[r²SCAN+rVV10] indium telluride In3Te4 (R-3m, rhombohedral): thermal expansion coefficient along the a axis at 300 K = 17.0 ppm/K, b-axis CTE at 300 K = 17.0 ppm/K, c-axis CTE at 300 K = 26.0 ppm/K
[r²SCAN+U] NiSn(PO4)2 (P21/m, monoclinic), T = 300 K: lattice thermal conductivity κ_L of an individual 100 nm crystallite along the a axis = 4.4 W m-1 K-1, b-axis lattice thermal conductivity of a single 100 nm grain = 5.1 W m-1 K-1, phonon thermal conductivity in the c direction inside one 100 nm grain = 3.6 W m-1 K-1
[DFT-r2SCAN] Sc2SeS2 (Immm, orthorhombic), T = 300 K: lattice thermal conductivity κ_L of an individual 100 nm crystallite along the a axis = 7.5 W m-1 K-1, b-axis lattice thermal conductivity of a single 100 nm grain = 6.2 W m-1 K-1, phonon thermal conductivity in the c direction inside one 100 nm grain = 3.6 W m-1 K-1
[r²SCAN+rVV10] potassium titanium arsenide K8TiAs4 (Fd-3m, cubic): heat capacity per unit mass at constant volume and 298 K = 0.475 J g⁻¹ K⁻¹
[DFT-r2SCAN] Zn2GeSiP4 (I-4, tetragonal): slope of the VB edge energy vs. temperature at T = 300 K in a fixed cell = 0.10 meV/K, shift of the valence band top due to zero-point vibrations in a fixed cell = 25 meV, electron–phonon renormalisation of the valence band maximum at 300 K with fixed lattice parameters = 42 meV
[DFT-r2SCAN] lanthanum hafnium oxide La2HfO5 (C2/c, monoclinic): rms displacement of La along the a axis at 298 K = 0.078 angstrom, u_rms(La) along b at 298 K = 0.073 angstrom, u_rms,∥c(La, 298 K) = 0.068 angstrom, rms displacement of Hf along the a axis at 298 K = 0.063 angstrom, u_rms(Hf) along b at 298 K = 0.060 angstrom, u_rms,∥c(Hf, 298 K) = 0.060 angstrom
[DFT-r2SCAN] intermetallic Sc4ZnAl3 (R-3m, rhombohedral): plasma energy ħω_p = 3.5 eV, root-mean-square Fermi velocity = 0.45 ×10⁶ m/s, electronic density of states N(E_F) for both spin directions = 0.43 per eV per atom, electron–phonon coupling constant λ = 0.18, transport electron-phonon coupling constant = 0.20, phonon energy at 50% of the integrated transport EPC strength λ_tr = 22 meV
[DFT-r2SCAN] MnNi2Al4 (R-3m): V/N = 13.5 Å³ per atom
[r²SCAN + spin-orbit coupling] SrCu2GeS4 (P3221, trigonal), electron transport: Seebeck coefficient S at T = 900 K and doping concentration 1e+18 cm⁻³ = -656 uV/K, Seebeck coefficient S at T = 900 K and doping concentration 1e+19 cm⁻³ = -458 uV/K, Seebeck coefficient S at T = 900 K and doping concentration 1e+20 cm⁻³ = -264 uV/K, Seebeck coefficient S at T = 900 K and doping concentration 1e+21 cm⁻³ = -92 uV/K
[DFT-r2SCAN] KGaCr2O8 (C2/m): F_vib(50 K) = 75 meV per atom, F_vib(100 K) = 72 meV per atom, F_vib(200 K) = 61 meV per atom, F_vib(298 K) = 43 meV per atom, F_vib(600 K) = -48 meV per atom, F_vib(1000 K) = -222 meV per atom
[r²SCAN+U] barysilite (Pb8MnSi6O21): mean Pb on-site force constant = 120 N/m, mean Mn on-site force constant = 131 N/m, mean Si on-site force constant = 703 N/m, mean O on-site force constant = 266 N/m
[r²SCAN+U and HSE06] bismuth iron aluminum oxide Bi2FeAlO6 (R3, rhombohedral) (remark: signs depend on the cell's orientation): piezo coefficient d11 = 11.4 pC/N, piezo coefficient d14 = 1.0 pC/N, piezo coefficient d15 = 157 pC/N, piezo coefficient d22 = 42.2 pC/N, piezo coefficient d31 = 5.1 pC/N, piezo coefficient d33 = 18.3 pC/N
[DFT-r2SCAN] Mg2SnSiN4 (I-42m): highest linear electro-optical (Pockels) coefficient = 1.12 pm/V, largest EO figure of merit n³r = 12.0 pm/V, maximum electro-optic figure of merit n³r/ε (ε along the field) = 1.35 pm/V
[r²SCAN and r²SCAN+rVV10] silver gold aluminum telluride AgAuAl2Te4 (I-42m, tetragonal): total (electronic + ionic) dielectric constant = 11.3
[r²SCAN+rVV10] iron palladium oxide FePd2O6 (P-31m, trigonal) (remark: may be too low, without LO-TO splitting): ω_max = 608 1/cm
[r²SCAN+rVV10] CdInPSe (R3m, rhombohedral), T = 600 K: phonon thermal conductivity (κ_ph) = 4.0 W m-1 K-1, k_L (no isotope scattering) = 4.0 W m-1 K-1, lattice thermal conductivity κ_L for 100 nm grains = 2.4 W m-1 K-1, thermal diffusivity due to phonons = 2.6 mm²/s, ρc_v = 1.52 MJ/(m³ K), heat-capacity-weighted anharmonic linewidth-to-frequency ratio in percent = 3.7